Calculated properties

formula; case; method; remark; separation of the titanium atom from its closest neighbor [Å]
titanium interstitial in amorphous SiO₂; charge state +1, averaged over the lowest-energy site in each cell; r2SCAN; "this method missed its lab check; a learned potential made the glass"; 1.80